DFT results

Crystal; Space group; Case; Theory; Result
Hg3Pd2Ir3Te6; Cmcm; -; DFT-r2SCAN; incompressibility 86 GPa
Mg3AlTe4; P2/m; -; DFT-r2SCAN; formation energy -0.85 eV atom⁻¹
ZnNiF6; R-3; -; DFT-HSE06; calculated E_gap 3.69 eV
Ag4Cd8In4TeSe15; Pm; -; HSEsol; total magnetic moment per atom 0.00 μB/atom
GdCr7N16(10-11) slab; P-6m2; -; DFT-r2SCAN; specific surface energy 0.89 J/m^2
Mn2InN; P63/mmc; neutral In vacancy, In-rich growth conditions; DFT-r2SCAN; formation energy 0.37 eV
Cu7Se4; C2/m; -; DFT-r2SCAN; formation energy -0.14 eV atom⁻¹
ScAl2Se4; P-3m1; -; r²SCAN+rVV10; incompressibility 36 GPa